HSE06 run on an O vacancy with added N near the interface of amorphous Al2O3 on amorphous InGaZnO4, 1.5 Å into the amorphous InGaZnO4 from interface 1 (remark: one site in one model; the glass itself may hold the carrier; the passivant doesn't stay bonded at the defect; the defect moves or rebonds away from this site; a nearby site is lower; a lower state of another sort isn't counted; its depth differs with its charge; this method missed its lab check) finished: (+4/+3) charge transition level above the VBM of amorphous InGaZnO4 = 1.64 eV